Simulation summary

When LiNbO3-type ZnSnO3 [R3c] is calculated with r²SCAN+D3(BJ), the average electronic part of the relative permittivity is 4.295 and the zero-frequency electronic refractive index (directional average) is 2.072.
We ran r²SCAN+D3(BJ) on CsRbAg$_{2}$Se$_{2}$ [P4mm] (in the CsRbNa$_{2}$Se$_{2}$ lattice) (remark: doubtful) and found that its average electronic part of the relative permittivity is 5.380 and its zero-frequency electronic refractive index (directional average) is 2.320.